Calculated properties

r²SCAN+rVV10 run on short-circuited metal/ferroelectric/metal stack of wurtzite Al0.67Sc0.33N (0001) on Pt(111), topped by Au(111), 8 cation planes thick, ordered alloy with zigzag chains of the rarer cation, fcc Pt and fcc Au strained to fit the film, abrupt single-domain model, polarized toward the top interface (remark: not checked against measurements) finished: out-of-plane polarization P_z of the film's central structure, evaluated at zero field with the nonpolar layered hexagonal phase as the reference = 103.4 μC/cm², D at the film center = 102.5 μC/cm², out-of-plane strain at the film center relative to bulk with the same in-plane lattice parameters = -0.4 %, bulk ⟨Δz⟩ (mean out-of-plane polar cation–anion offset) = 0.50 Å
r²SCAN+rVV10 run on a shorted capacitor of tetragonal (P4mm) PbTiO3 (001) between O-ended IrO2(110) electrodes, 11 cation planes thick, ending in PbO, rutile IrO2 strained to fit the film, single domain (remark: not checked against measurements; an electrode reconstructed; an interface reacted) finished: zero-field P_⊥ of the film-center structure = 85.5 μC/cm², D at the film center = 84.4 μC/cm², out-of-plane strain at the film center relative to bulk with the same in-plane lattice parameters = -0.8 %